Simulation summary

## Sc2Pt2Zn (C2/m)
HSE06 results
volume per atom: 18.1 Å3/atom

## PtAu5 (Cmmm), -1.2% biaxial strain in the (100) plane
PBEsol results
volume per atom: 16.5 Å3/atom

## MgAg2SiSe4 (I-42m), +3% uniaxial strain along [001], other dimensions held
PET-MAD-S 1.6 (machine-learned potential) results
strain-induced change in total energy: 4.926 meV per atom
applied uniaxial stress (σ > 0 for tension): 2.050 GPa

## TiTa2Cr (P4/mmm)
HSE06 results
remark: without LO-TO splitting
maximum zone-center phonon frequency (no LO-TO splitting): 253 cm^-1

## monoclinic Y7InO12 (Pm, No. 6)
r2SCAN results
effective mass of electrons: 0.91 m₀

## Au2SiSe3 (Imm2)
PBEsol results
volume per atom: 23.7 Å3/atom

## monoclinic RbNaCdO2 (C2/m, No. 12)
AM05 results
effective mass of electrons: 0.28 m₀

## cubic HfIrCoAl (F-43m, No. 216)
TPSS results
electronic density of states near the Fermi level (within about 0.2 eV): 0.278 states/eV per atom
mean carrier speed at the Fermi energy: 4.657 10⁵ m/s
near-E_F spin polarization: 99.40 %
maximum local spin moment: 1.033 Bohr magnetons

## rhombohedral Cd2Zn3S3Se2 (R3m, No. 160)
Stillinger-Weber (force field) results
remark: without LO-TO splitting
maximum zone-center phonon frequency (no LO-TO splitting): 446 cm^-1

## MgAl2TiO6 (R3)
PBEsol results
enthalpy of formation: -3.03 eV/atom

## tetragonal MgAl2Se4 (I-42m, No. 121)
r²SCAN+D3(BJ) results
mass per unit volume: 3.788 g/cm3
average nearest-neighbor distance ⟨d_NN⟩: 2.423 Å
cell length a: 5.430 Å
c: 11.72 Å
smallest separation between any aluminum atom and another atom: 2.402 Å

## cubic NiZrF6 (Fm-3m, No. 225), (001)-plane biaxial strain: +0.75%
HSE06 results
magnetic moment: 0.25 Bohr magnetons per atom